Within HISS, Ga6Al2As7Sb (Pmm2, No. 25) is found to have a computed largest energy gap near the Fermi level of 1.728 eV and a computed E_LUMO − E_HOMO of 1.728 eV.